Calculations on the aqueous cleavage of the Si-Ge bond of SiH(OH)2-GeH3 (a cluster model of SiGe) by water (helped by H3PO4) (3 further explicit waters, etchant at 1 mol/L, associative path) with r²SCAN-D4/SMD//B3LYP-D4 (remark: this method missed its lab check; the change with temperature is unreliable; ωB97M-V's barriers for Ge and SiGe are far above those from measured etch rates) yield a log10(k_Eyring/s⁻¹) per bond at 80 °C with 1 mol/L etchant of -0.2 and a log10(k_Eyring/s⁻¹) per bond at 160 °C with 1 mol/L etchant of 0.3.
Calculations on the reaction of F⁻ with the SiGe oxide cluster model Ge(OH)3-OSiH3 that breaks the Ge–O bond in aqueous solution (1 M etchant, 2 more waters treated explicitly, associative channel) with ωB97M-V/C-PCM//B3LYP-D4 (remark: this method missed its lab check; the change with temperature is unreliable) yield a log10(k_Eyring/s⁻¹) per bond at 80 °C with 1 mol/L etchant of 4.8.
Calculations on Si-H bond oxidation by H2O2 together with HF in water, with the SiH(SiH3)2-H cluster representing silicon (one-step oxidation mechanism, with 3 additional explicit waters, etchant as a preformed complex at 1 M) with r²SCAN-D4/SMD//B3LYP-D4 (remark: this method missed its lab check; the change with temperature is unreliable; another saddle is lower in this method) yield a log10 of the per-bond transition state theory rate in s⁻¹ at 80 °C with 1 M preformed etchant complex of -3.8.
Calculations on H3PO4-mediated Si–O bond scission in the SiO2 model cluster Si(OH)3-OSiH3 in water (1 M etchant, 4 more waters treated explicitly, associative channel) with ωB97M-V/C-PCM//B3LYP-D4 (remark: this method missed its lab check; the change with temperature is unreliable) yield a log10(k_Eyring/s⁻¹) per bond at 80 °C with 1 mol/L etchant of -0.2 and a log10(k_Eyring/s⁻¹) per bond at 160 °C with 1 mol/L etchant of 0.1.
Calculations on the HCl-assisted oxidation by H2O2 in water of the Ge-Si bond in a Ge(SiH3)2(OH)-SiH3 cluster representing SiGe (extra explicit H2O: 3, etchant: 1 M and preassociated, oxidation: multistep) with ωB97M-V/C-PCM//B3LYP-D4 (remark: this method missed its lab check; the change with temperature is unreliable; ωB97M-V's barriers for Ge and SiGe are far above those from measured etch rates) yield a log10 of the per-bond transition state theory rate in s⁻¹ at 80 °C with 1 M preformed etchant complex of -0.6.
With PBE0-D3(BJ)/SMD//B3LYP-D4, we obtain for the reaction in which HF, acting with the H3O⁺ cation, splits the Y–O bond of Y(OH)2(H2O)–OSi(OH)3 (a cluster model of yttrium silicate) in water (1 M pre-complexed etchant, +3 explicit H2O, new metal-ligand bond forms first) (remark: this method missed its lab check; the metal has fewer neighbors than in many solids, so may react far more easily than its film; the metal may hold too few waters; ωB97M-V's barriers on metals are below measured ones; forms with a further bridge, which can be much lower, were left out) a log10 of the per-bond transition state theory rate in s⁻¹ at 25 °C with 1 M preformed etchant complex of 5.2.
Calculations on Si-N bond breaking in silicon nitride (modeled by the cluster SiF3-N(SiH3)2) by an aqueous etchant of HF plus H3PO4 (3 additional explicit water molecules, 1 M preassociated etchant, associative pathway) with LC-ωPBE-D3(BJ)/SMD//B3LYP-D4 (remark: this method missed its lab check; the change with temperature is unreliable; another of the molecules may react from a side branch more easily; ωB97M-V's Si-N barriers are far below those from measured etch rates) yield a log10 of the per-bond transition state theory rate in s⁻¹ at 80 °C with 1 M preformed etchant complex of 6.2.
Calculations on the aqueous-phase reaction of F⁻ with Si(SiH3)F2-SiH3 (Si cluster model) that breaks the Si-Si bond (1 M etchant, 6 more waters treated explicitly, associative channel) with PBE0-D3(BJ)/SMD//B3LYP-D4 (remark: this method missed its lab check; the change with temperature is unreliable) yield a log10(k_Eyring/s⁻¹) per bond at 80 °C with 1 mol/L etchant of 3.0.
Calculations on the aqueous cleavage of the Si-Si bond of SiH3-SiH3 (a cluster model of silicon) by F⁻ (no added explicit water, 1 mol L⁻¹ etchant, associative reaction path) with DLPNO-CCSD(T)/CBS//B3LYP-D4 plus ωB97M-V/SMD solvation (remark: this method missed its lab check; the change with temperature is unreliable; rough, as its top isn't a saddle; with so few waters the barrier may be far off) yield a log10(k_Eyring/s⁻¹) per bond at 80 °C with 1 mol/L etchant of 8.1.
Calculations on the Hf(OH)3-NH2 + HF/H3O⁺ reaction (aq, Hf–N cleavage, cluster model of oxidized Hf nitride surface) (1 M pre-complexed etchant, +3 explicit H2O, new metal-ligand bond forms first) with PBE0-D3(BJ)/SMD//B3LYP-D4 (remark: this method missed its lab check; the change with temperature is unreliable; the metal has fewer neighbors than in many solids, so may react far more easily than its film; the metal may hold too few waters; ωB97M-V's barriers on metals are below measured ones) yield a log10 of the per-bond transition state theory rate in s⁻¹ at 80 °C with 1 M preformed etchant complex of 6.1.
With r²SCAN-D4/SMD//B3LYP-D4, we obtain for the aqueous oxidation of the Ge-Si bond of Ge(OH)2-Si on an edge of a ten-atom cage cut from silicon and capped with H, as on a (100) face, with Si elsewhere (a cluster model of SiGe) by H2O2 (explicit solvation by 3 extra waters, 1 molar etchant, oxidation in more than one elementary step) (remark: this method missed its lab check; the change with temperature is unreliable; ωB97M-V's barriers for Ge and SiGe are far above those from measured etch rates) a log10(k_Eyring/s⁻¹) per bond at 80 °C with 1 mol/L etchant of 1.9.
With LC-ωPBE-D3(BJ)/SMD//B3LYP-D4, we obtain for the Y-O bond-breaking reaction in aqueous etching of Y silicate by the F⁻ ion (cluster model Y(OH)2(H2O)-OSi(OH)3) (3 extra explicit H2O, [etchant] = 1 M, incoming ligand coordinates to the metal first) (remark: this method missed its lab check; the metal has fewer neighbors than in many solids, so may react far more easily than its film; the metal may hold too few waters; ωB97M-V's barriers on metals are below measured ones; forms with a further bridge, which can be much lower, were left out) a log10(k_Eyring/s⁻¹) per bond at 25 °C with 1 mol/L etchant of 6.9.
With r²SCAN-D4/SMD//B3LYP-D4, we obtain for the aqueous cleavage of the Sn-O bond of Sn(CH3)2(OH)-OSn(OH)2CH3 (a cluster model of a tin-oxo resist) by HF2⁻ (3 further explicit waters, etchant at 1 mol/L, a path on which the metal first binds the new group) (remark: this method missed its lab check; the change with temperature is unreliable; the metal has fewer neighbors than in many solids, so may react far more easily than its film; the metal may hold too few waters; ωB97M-V's barriers on metals are below measured ones; forms with a further bridge, which can be much lower, were left out) a log10(k_Eyring/s⁻¹) per bond at 80 °C with 1 mol/L etchant of 7.3.
Calculations on the aqueous cleavage of the Ge-O bond of GeF3-OSi(OH)3 (a cluster model of a silicate of Ge) by F⁻ (3 further explicit waters, etchant at 1 mol/L, associative path) with LC-ωPBE-D3(BJ)/SMD//B3LYP-D4 (remark: this method missed its lab check; the change with temperature is unreliable) yield a log10(k_Eyring/s⁻¹) per bond at 80 °C with 1 mol/L etchant of 7.2.
Calculations on Si–C scission (cluster: Si(OH)3-CH3, model for: low-k OSG, etchant: aq. OH⁻) (with 1 more explicit water and 1 M etchant, adduct-forming associative path) with LC-ωPBE-D3(BJ)/SMD//B3LYP-D4 (remark: this method missed its lab check; the change with temperature is unreliable; B3LYP-D4 and ωB97M-V disagree, so the saddle may be misplaced; with so few waters the barrier may be far off) yield a log10(k_Eyring/s⁻¹) per bond at 80 °C with 1 mol/L etchant of -4.9.
Calculations on the aqueous-phase reaction SiH3-SiH3 + HF2⁻ (Si–Si cleavage, Si cluster model) (1 M etchant, 4 more waters treated explicitly, associative channel) with DLPNO-CCSD(T)/CBS//B3LYP-D4 plus ωB97M-V/SMD solvation (remark: this method missed its lab check; the change with temperature is unreliable) yield a log10(k_Eyring/s⁻¹) per bond at 80 °C with 1 mol/L etchant of -4.8.
Calculations on the aqueous cleavage of the Si-Si bond of SiH2(SiH3)-SiH3 (a cluster model of silicon) by HF (2 further explicit waters, etchant at 1 mol/L, associative path) with DLPNO-CCSD(T)/CBS//B3LYP-D4 plus ωB97M-V/SMD solvation (remark: this method missed its lab check; the change with temperature is unreliable) yield a log10(k_Eyring/s⁻¹) per bond at 80 °C with 1 mol/L etchant of -9.1.
Calculations on the aqueous oxidation of the Si-H bond of Si-H at a corner of a ten-atom cage cut from silicon and capped with H, as on a (111) face (a cluster model of silicon) by H2O2 with HCl (one-step oxidation mechanism, with 3 additional explicit waters, etchant as a preformed complex at 1 M) with LC-ωPBE-D3(BJ)/SMD//B3LYP-D4 (remark: this method missed its lab check; the change with temperature is unreliable; B3LYP-D4 and ωB97M-V disagree, so the saddle may be misplaced) yield a log10 of the per-bond transition state theory rate in s⁻¹ at 80 °C with 1 M preformed etchant complex of -12.2.
Calculations on the reaction of the F⁻ anion with MoO2(OH)–OMoO2OH (model compound for MoO3) that cleaves the Mo–O linkage in water (3 extra explicit H2O, [etchant] = 1 M, incoming ligand coordinates to the metal first) with LC-ωPBE-D3(BJ)/SMD//B3LYP-D4 (remark: this method missed its lab check; the change with temperature is unreliable; the metal has fewer neighbors than in many solids, so may react far more easily than its film; the metal may hold too few waters; ωB97M-V's barriers on metals are below measured ones; forms with a further bridge, which can be much lower, were left out) yield a log10(k_Eyring/s⁻¹) per bond at 80 °C with 1 mol/L etchant of 8.1.
Calculations on the aqueous cleavage of the Sn-O bond of Sn(OH)-OSnOH (a cluster model of SnO) by F⁻ (3 further explicit waters, etchant at 1 mol/L, a path on which the metal first binds the new group) with LC-ωPBE-D3(BJ)/SMD//B3LYP-D4 (remark: this method missed its lab check; the change with temperature is unreliable; the metal has fewer neighbors than in many solids, so may react far more easily than its film; the metal may hold too few waters; ωB97M-V's barriers on metals are below measured ones; forms with a further bridge, which can be much lower, were left out) yield a log10(k_Eyring/s⁻¹) per bond at 80 °C with 1 mol/L etchant of 8.3.
Calculations on the cleavage of the Ge–Si bond by aqueous OH⁻ in the Ge(SiH3)(OH)2-SiH3 cluster model of SiGe (no added explicit water, 1 mol L⁻¹ etchant, associative reaction path) with r²SCAN-D4/SMD//B3LYP-D4 (remark: this method missed its lab check; the change with temperature is unreliable; with so few waters the barrier may be far off; ωB97M-V's barriers for Ge and SiGe are far above those from measured etch rates) yield a log10(k_Eyring/s⁻¹) per bond at 80 °C with 1 mol/L etchant of 5.7.
With PBE0-D3(BJ)/SMD//B3LYP-D4, we obtain for the aqueous cleavage of the Ge-O bond of Ge(OH)3-OSiH3 (a cluster model of SiGe's oxide) by H3PO4 (no further explicit waters, etchant at 1 mol/L, associative path) (remark: this method missed its lab check; the change with temperature is unreliable) a log10(k_Eyring/s⁻¹) per bond at 80 °C with 1 mol/L etchant of 5.0 and a log10(k_Eyring/s⁻¹) per bond at 160 °C with 1 mol/L etchant of 4.6.
Calculations on aqueous-phase Al–N bond scission by HF + H3O⁺ in the AlN model cluster AlF2(H2O)-NHAl(OH)2(H2O) (1 M pre-complexed etchant, +3 explicit H2O, new metal-ligand bond forms first) with ωB97M-V/C-PCM//B3LYP-D4 (remark: this method missed its lab check; the change with temperature is unreliable; the metal has fewer neighbors than in many solids, so may react far more easily than its film; the metal may hold too few waters; ωB97M-V's barriers on metals are below measured ones; forms with a further bridge, which can be much lower, were left out) yield a log10 of the per-bond transition state theory rate in s⁻¹ at 80 °C with 1 M preformed etchant complex of 7.3.
Calculations on Si–O scission (cluster: Si(OSiH3)2(CH3)-OSiH3, model for: low-k SiCOH, etchant: aq. HF with H3O⁺) (3 additional explicit water molecules, 1 M preassociated etchant, associative pathway) with DLPNO-CCSD(T)/CBS//B3LYP-D4 plus ωB97M-V/SMD solvation (remark: this method missed its lab check; the change with temperature is unreliable) yield a log10 of the per-bond transition state theory rate in s⁻¹ at 80 °C with 1 M preformed etchant complex of -3.1.
Calculations on Si–O scission (cluster: Si(CH3)(OH)2-OSiH3, model for: low-k OSG, etchant: aq. OH⁻) (no added explicit water, 1 mol L⁻¹ etchant, associative reaction path) with ωB97M-V/C-PCM//B3LYP-D4 (remark: this method missed its lab check; the change with temperature is unreliable; with so few waters the barrier may be far off) yield a log10(k_Eyring/s⁻¹) per bond at 80 °C with 1 mol/L etchant of 4.8.
With r²SCAN-D4/SMD//B3LYP-D4, we obtain for In-N bond breaking by acid hydrolysis (H3O⁺, aqueous) in the In(NH2)2(NH3)-NHIn(NH2)2(NH3) cluster model of InN (microsolvated by 3 additional H2O, c(etchant) = 1 mol/L, bond hydrolysis) (remark: this method missed its lab check; the change with temperature is unreliable; the metal has fewer neighbors than in many solids, so may react far more easily than its film; the metal may hold too few waters; ωB97M-V's barriers on metals are below measured ones; forms with a further bridge, which can be much lower, were left out) a log10(k_Eyring/s⁻¹) per bond at 80 °C with 1 mol/L etchant of 1.5 and a log10(k_Eyring/s⁻¹) per bond at 160 °C with 1 mol/L etchant of 3.4.
Calculations on the Ge-Ge bond scission of the native-oxide-covered Ge model cluster Ge(OGeH3)2(GeH3)-GeH3 by OH⁻ in water (1 M etchant, 3 more waters treated explicitly, associative channel) with PBE0-D3(BJ)/SMD//B3LYP-D4 (remark: this method missed its lab check; the change with temperature is unreliable; ωB97M-V's barriers for Ge and SiGe are far above those from measured etch rates) yield a log10(k_Eyring/s⁻¹) per bond at 80 °C with 1 mol/L etchant of 0.5.
With ωB97M-V/C-PCM//B3LYP-D4, we obtain for Si–O bond cleavage in SiF3-OTi(OH)3 (titanium silicate cluster model) by HF in aqueous solution (1 M etchant, 3 more waters treated explicitly, associative channel) (remark: this method missed its lab check; the change with temperature is unreliable; the metal has fewer neighbors than in many solids, so may react far more easily than its film; the metal may hold too few waters; forms with a further bridge, which can be much lower, were left out) a log10(k_Eyring/s⁻¹) per bond at 80 °C with 1 mol/L etchant of 4.4.
Calculations on the Si-O bond of Si(OH)2-O in the Si(OH)2O(SiH2O)3 ring broken by aqueous HF, as a cluster model of SiO2 (1 M etchant, 3 more waters treated explicitly, associative channel) with LC-ωPBE-D3(BJ)/SMD//B3LYP-D4 (remark: this method missed its lab check) yield a log10(k_Eyring/s⁻¹) per bond at 25 °C with 1 mol/L etchant of 2.3.
With r²SCAN-D4/SMD//B3LYP-D4, we obtain for the breaking of the silicon–silicon bond in SiH2F-SiH3 (a molecular model of silicon) by the F⁻ anion with the NH4⁺ cation in water (3 additional explicit water molecules, 1 M preassociated etchant, associative pathway) (remark: this method missed its lab check; the change with temperature is unreliable) a log10 of the per-bond transition state theory rate in s⁻¹ at 80 °C with 1 M preformed etchant complex of 1.8.
Calculations on H3PO4 attack on cluster-modeled low-k organosilicate (Si(CH3)(OH)2-OSiH3) in water with Si-O bond rupture (1 M etchant, 4 more waters treated explicitly, associative channel) with ωB97M-V/C-PCM//B3LYP-D4 (remark: this method missed its lab check; the change with temperature is unreliable) yield a log10(k_Eyring/s⁻¹) per bond at 80 °C with 1 mol/L etchant of -1.5 and a log10(k_Eyring/s⁻¹) per bond at 160 °C with 1 mol/L etchant of -0.9.
Calculations on the aqueous oxidation of the Ge-Ge bond of Ge(GeH3)2(OH)-GeH3 (a cluster model of germanium) by ClO⁻ (3 further explicit waters, etchant at 1 mol/L, one-step oxidation) with ωB97M-V/C-PCM//B3LYP-D4 (remark: this method missed its lab check; the change with temperature is unreliable; only the oxidant's O transfer was searched, and its Cl transfer may be much faster; ωB97M-V's barriers for Ge and SiGe are far above those from measured etch rates) yield a log10(k_Eyring/s⁻¹) per bond at 80 °C with 1 mol/L etchant of -1.2.